Simulation summary

[PBEsol] CuNiSr2Sb2 [P-6m2] (remark: doubtful): density of states within about 0.4 eV of the Fermi energy = 0.434 states/eV per atom
[PBEsol] BaPb2SrO4 [Cmmm]: formation energy per atom = -1.87 eV/atom